Computed values

When Mg dissolved in AlRh in Pm-3m (chemical potentials bounded by the elemental phases or spontaneous vacancy formation, competing compounds not considered) is calculated with optB86b-vdW on r²SCAN geometries (remark: the same calculation in r2SCAN missed its lab check), the Rh-rich equilibrium activation enthalpy of diffusion via V_Al, with its most stable site as the zero of energy is 2.11 eV and the equilibrium activation energy Q for diffusion via Al vacancies in the Al-rich limit, measured from its lowest-energy site is 3.84 eV.